crystal & symmetry & system & theory & remark & result \\
\hline
N$_2$H$_4$* dissociation to 2 NH$_2$* on the Hf/N termination of HfN(100) & - & - & r2SCAN+rVV10//rev-vdW-DF2 & the same calculation in rev-vdW-DF2 missed its lab check; the program warned about an electronic state & activation barrier relative to the adsorbed reactant 0.28 eV; saddle-point energy with respect to the gaseous reactant -1.32 eV \\
ZrCl$_4$ on an a-SiO$_2$ slab with surface densities of 2.1 trimethylsiloxy and 2.1 OH per nm² & - & 0.69 intact molecules per nm² & rev-vdW-DF2//r2SCAN+rVV10 & not checked against measurements; distant slab atoms move, so it may depend on the cell's size; one small patch, and a learned potential made the glass; the surface is metastable, as it has a lower form & adsorbate binding energy E$_b$ (more negative = stronger binding) -1.15 eV \\
an O vacancy near the interface of SiO2 on 4H-SiC(11-20) & - & 4.0 Å into the amorphous SiO2 from interface 2, at a site bonded to 2 Si, Fermi level at the VBM of 4H-SiC, against O2 molecules & HISS & one site in one model; not converged with the cell's size; not checked against measurements & defect formation energy in charge state +2 3.91 eV; defect formation energy in charge state +1 5.36 eV \\
Co1 Ta2 & I4/mcm, #140 & structure optimized with r2SCAN & r2SCAN + Boltzmann transport with a constant mean free path & not checked against measurements & Δρ$_⊥$/ρ$_0$ (orbital, averaged over three axes, Bλ = 100 T·nm) 1.9 %; Δρ$_⊥$/ρ$_0$ (orbital, averaged over three axes, Bλ = 1000 T·nm) 48 %; longitudinal orbital magnetoresistance Δρ/ρ at Bℓ = 100 T nm, averaged over three axes 1.1 %; longitudinal orbital magnetoresistance Δρ/ρ at Bℓ = 1000 T nm, averaged over three axes 25 % \\
a-Al$_2$O$_3$ (7.2 OH/nm²) & - & Cl atom (bonded to Si; accepting an H bond from O) of intact adsorbed SiHCl3, coverage = 0.90/nm2 & r2SCAN on r2SCAN+rVV10 geometries & one small patch, and a learned potential made the glass; the surface is metastable, as it has a lower form; at best metastable, as a reacted form is lower; a bond of the surface opens & Bader atomic charge q(Cl) in the electronic ground state -0.75 e; final-state partial charge on Cl from Bader analysis, including the charge of the core hole 0.00 e; ΔN$_{Bader}$ of the adsorbate (core-hole state minus ground state, overestimates charge transfer) 0.12 \\
4H-SiC (P63mc) doped with 3.8×10²⁰ cm⁻³ Al (0.781% of the Si sublattice) & - & charge-neutral periodic doping, hexagonal site bonded to 4 carbon atoms, cell fixed to the undoped r2SCAN lattice, dopant site symmetry 3m, no spin-orbit interaction & LAK on r2SCAN geometries & not checked against measurements; another form is close in energy, and other methods may prefer it & energy of the lowest VBM-derived level in the doped crystal relative to the undoped VBM -0.157 eV; Bloch spectral weight of the lowest level of the split VBM 16 %; doping shift ΔE$_v$ of the second-lowest-energy component of the split VB edge 0.061 eV; spectral weight of the second-lowest sublevel of the split valence band edge 82 % \\
pseudomorphic Os film on Rh(100) & - & - & rev-vdW-DF2 & the same calculation in r2SCAN+rVV10 missed its lab check on wetting & formation energy per atom of monolayer 1 relative to the unstrained bulk metal (negative = wetting) 0.75 eV; formation energy per atom of monolayer 2 relative to the unstrained bulk metal 0.03 eV; formation energy per atom of monolayer 3 relative to the unstrained bulk metal 0.19 eV; Δγ for the first monolayer, bulk-metal reference 1.65 J/m^2; energy released per atom on forming the first monolayer from free gas-phase atoms (positive if exothermic) 7.96 eV; first-monolayer subsurface energy relative to the surface overlayer, per atom (negative if burial is favoured) -0.78 eV \\
Si & - & Gd at a substitutional site & r2SCAN with HSE06 band edges & this method missed its lab check & highest stable charge state 1 e; lowest thermodynamically stable charge state -1 e \\
CH$_3$N(CH)CH$_2$CH$_2$N(CH$_3$)CH$_3$ adsorbed on NiAl(110) exposing both Al and Ni atoms & - & - & rev-vdW-DF2 & - & sum of net atomic Bader charges over the adsorbate -1.21 e; work function change upon adsorption at one adsorbate per 0.94 nm² -1.66 eV; highest unscaled harmonic adsorbate frequency ω$_{max}$ 3021 cm^-1 \\
reaction Al(acac)I2* → AlI2* + acac* on Al-terminated θ-CuAl2(001) & - & acac: acetylacetonate & harmonic transition-state theory on rev-vdW-DF2 & this method missed its lab check on barriers; the surface itself rearranges; DFT didn't follow the whole path & log10 k$_b$ (s⁻¹ per site, unit coverages) at 300 °C 5.1 \\
diamond-cubic Ge & Fd-3m & interstitial As, in the lowest form on its migration path & hybrid DFT (HSE06) & a rival form or path lies close; the same calculation in r2SCAN missed its lab check & relaxation volume ΔV$_{rel}$ of the +1 charge state, Fermi energy at the valence band edge 30.3 Å³; relaxation volume ΔV$_{rel}$ of the +1 charge state, Fermi energy at the conduction band edge 38.5 Å³ \\
a single Cu adatom on Cu(100) with Ta in a quarter of its top layer & - & - & transition-state theory on PBEsol with r2SCAN+rVV10's prefactor & not checked against measurements; the adatom is partly embedded, or the surface buckles under it; the added element's arrangement is assumed & site-to-site jump frequency per path along the easiest direction at 25 °C 16 s⁻¹; site-to-site jump frequency per path along the easiest direction at 100 °C 3100 s⁻¹; site-to-site jump frequency per path along the easiest direction at 250 °C 1.3e+06 s⁻¹; site-to-site jump frequency per path along the easiest direction at 400 °C 3.7e+07 s⁻¹ \\
Ge2 W1 & Pnma, #62 & r2SCAN-optimized geometry with lattice parameters b < a < c & r2SCAN + SOC & - & a-axis ρ₀λ figure of merit in the constant-mean-free-path approximation 107 ×10⁻¹⁶ Ω m²; (ρ₀λ)_b, constant mean free path 67.5 ×10⁻¹⁶ Ω m²; resistivity–mean free path product for transport along c, constant-λ approximation 87.7 ×10⁻¹⁶ Ω m²; constant-mean-free-path ρλ (harmonic mean over the three principal axes) 84.4 ×10⁻¹⁶ Ω m² \\
the reaction SiH3CH3* → SiH2CH3* + H* on Si-terminated NiSi2(111) & - & - & harmonic transition-state theory on RPBE//rev-vdW-DF2 & - & log10 k$_b$ (s⁻¹ per site, unit coverages) at 300 °C 0.3; log10 γ at 300 °C, γ = reaction probability per gas-surface collision -11.6 \\
aqueous equilibrium [Zr(OH)4(H2O)2] + H2NSO3⁻ + H⁺ ⇌ [Zr(H2NSO3)(OH)3(H2O)3] & - & ligand, in any protonation state: sulfamate & PBE0-D3(BJ)/SMD//B3LYP-D4 with no outer waters and a literature proton hydration energy & not checked against measurements, and ωB97M-V/SMD's mean absolute error on binding constants is 8.1 log units & log K$_{eq}$ at 25 °C 3.2 \\
amorphous InGaZnO4 & - & In atom (bonded to 6 O; 3.59 Å from the defect) at an O vacancy (charge +2; the missing O was bonded to 1 In, 1 Ga and 2 Zn; nearest metals Zn at 2.2 Å, Zn at 2.4 Å, In at 2.4 Å, Ga at 3.0 Å and In at 3.6 Å) & DFT (r2SCAN) & not checked against measurements; a learned potential made the glass; includes a lasting rearrangement of the glass; without the cell's charged background, about 0.2 eV higher per unit of positive charge; with the core hole its sign may differ & In 1s binding energy shift in the initial-state approximation, relative to the In mean in the pristine film -0.22 eV; initial-state ΔBE(In 1s) vs. the same atom without the defect -0.07 eV \\
H on O's site in a stack of monoclinic HfO2(001) between TiN(111) electrodes & - & 2.0 Å from the electrode's outer plane at interface 1, at a site bonded to 2 Hf + 1 Ti, 6.3×10¹³ per cm² & LAK & one site in one model & electrons donated by the defect to the electrode (Bader) 0.00; Q$_{Bader}$(H) -0.75 e \\
Si2N2O & Cmc21 & F on O's site, charge +1, Cs symmetry, atom: the defect's F, with 2 Si as neighbours & DFT (r2SCAN) & - & ω$_E$ (stiffest axis, all other atoms clamped) 462 cm^-1; Einstein wavenumber along the intermediate principal axis (all other atoms fixed) 272 cm^-1; ν̃_E (softest axis, all other atoms fixed) 233 cm^-1 \\
the reaction cyclo[CH(SiI)CHCHCHCH]* → cyclo[CH(Si)CHCHCHCH]* + I* on Si-terminated CoSi2(111) & - & - & harmonic transition-state theory on RPBE//rev-vdW-DF2 & - & 200 °C forward rate constant, log10(k/s⁻¹) 12.5; 300 °C forward rate constant, log10(k/s⁻¹) 12.9; 400 °C forward rate constant, log10(k/s⁻¹) 13.1; log10 k$_b$ (s⁻¹ per site, unit coverages) at 300 °C 4.2 \\
beta-Si$_3$N$_4$ & - & Nb-for-Si substitution, M$_{tot}$ = 0 μ_B at q = -3, M$_{tot}$ = 1 μ_B at q = -4, metastable state at q = -3 & DD-r2SCAN & one charge is never the lowest (negative U); an unsure charge correction; such values missed their lab check & PL FWHM (0 K, electron capture, initial charge -3) 0.53 eV; luminescence band width at 0 K for capture of a hole by the defect with charge -4 0.54 eV \\
reaction MoO$_2$Br$_2$* + SiH$_3$* → MoO$_2$Br* + SiH$_3$Br* on the Si-terminated Mo$_3$Si(110) surface & - & - & harmonic transition-state theory on rev-vdW-DF2 & this method missed its lab check on barriers; close to its periodic image, so may depend on the cell's size; a lower path, on which other bonds change too, may exist & lg(k$_f$/s⁻¹) at 200 °C, site-normalised, unit coverages 3.3; lg(k$_f$/s⁻¹) at 300 °C, site-normalised, unit coverages 5.0; lg(k$_f$/s⁻¹) at 400 °C, site-normalised, unit coverages 6.1; log10 k$_b$ (s⁻¹ per site, unit coverages) at 300 °C 5.8 \\
M-phase (P21/c) ZrO$_2$ (001) film with 4 layers of metal ions and vacuum on both sides & - & bare surfaces & LDA on r2SCAN+rVV10 geometries & not checked against measurements & surface energy per unit area (mean of both faces) 1.81 J/m^2; ΔE$_{tot}$ w.r.t. the bulk P21/c phase 759.8 meV per cation; absolute electrostatic potential energy difference between the vacuum regions on either side of the slab 0.00 eV \\
gaseous PtS & - & name: platinum monosulfide & ωB97M-V without VV10//ωB97X-D3(BJ) & not checked against measurements & electronic contribution to the mean static polarizability 8.74 Å³ \\
the gas-phase dissociative electron attachment e⁻ + PGMEA → CH3CHOC(O)CH3⁻ + CH2OMe & - & parent molecule: 1-methoxy-2-propyl acetate & B2GP-PLYP-D3(BJ)//ωB97X-D3(BJ) & not checked against measurements & thermodynamic energy threshold E$_{thr}$ at 0 K 3.18 eV \\
gaseous GeCl2(OMe) & - & name: dichloro(methoxo)germanium & r2SCAN-D4//ωB97X-D3(BJ) & not checked against measurements & vertical ionization energy 9.08 eV; adiabatic ionization energy (AIE) 8.12 eV; vertical electron affinity 2.31 eV; adiabatic electron affinity (EA_a) 3.36 eV; vertical detachment energy of the anion 4.11 eV \\
the (11-26)[1-100] symmetric tilt grain boundary in hcp Ru & - & - & PBEsol + Landauer transport & the same calculation in r2SCAN missed its lab check & AR 0.578 fΩ m²; electron reflection coefficient R (mean) 50.3 %; Landauer conductance per unit area 0.8703 ×10¹⁵ S/m² \\
La-doped m-Hf$_{0.5}$Zr$_{0.5}$O$_2$ (P21/c), 6.25 cat% La, with 1.56% compensating O vacancies & - & -3% biaxial strain relative to the polar phase's (001) plane, lowest-energy orientation for this phase, one Hf$_{15}$Zr$_{15}$La$_2$O$_{63}$ SQS cell & DFT-LDA & not checked against measurements & calculated energy gap (counting any defect levels) 3.53 eV \\
heavily Ga-doped Si$_3$Ge (P-4m2) with 6.25% substitution on the Ge sublattice (7.5×10²⁰ cm⁻³) & - & ordered alloy, neutral dopants in a periodic supercell, undoped r2SCAN lattice parameters, without SOC & DFT (r2SCAN) & not checked against measurements & free-hole-to-acceptor ratio p/N$_A$ 1 \\
interstitial O near the interface of amorphous HfO2 on amorphous InGaZn4O7 & - & 1.2 Å into the amorphous HfO2 from interface 1, bonded to 2 O at charge +2, bonded to 2 Hf + 1 Zn at charge -2 & hybrid DFT (HSE06) & one site in one model; the defect moves or rebonds away from this site & net spin polarization N↑ − N↓ in charge state 0 0.00 μ_B; shortest bond distance from the O atom, to a neighbouring Zn, charge state 0 1.971 Å; intrinsic atomic orbital (IAO) partial charge of O in charge state 0 -0.90 e \\
ZnO (P63mc) with Ge on 2.08% of the Zn sites (8.8×10²⁰ cm⁻³) & - & periodic array of neutral dopants, at the undoped r2SCAN lattice, no spin-orbit coupling & HSE06 on r2SCAN geometries & not checked against measurements & valence-band shift ΔE$_v$ relative to the undoped crystal, aligned at the host cores -0.034 eV; VBM spectral weight 90 %; Ge character of the VBM 0.0 %; doping-induced conduction band edge shift (aligned at the host cores) -0.310 eV; CBM spectral weight 96 %; Ge character of the CBM 2.9 % \\
O-site N in amorphous In-Ga mixed oxide ([In]:[Ga] = 1:1) & - & for E$_F$ at the conduction band minimum and ½N$_2$ and ½O$_2$ reservoirs, at the oxygen site formerly bound to indium at 2.05, 2.06 and 2.09 Å & hybrid DFT (HSE06) & a learned potential made the glass; not checked against measurements, and a related check on crystals missed; one site in one model & formation energy in charge state +1 4.97 eV; formation energy in charge state -1 4.22 eV \\
gas-phase dissociative electron attachment e⁻ + GeH2Et → GeHEt + H⁻ & - & - & r2SCAN-D4//ωB97X-D3(BJ) & not checked against measurements & thermodynamic energy threshold E$_{thr}$ at 0 K 1.85 eV \\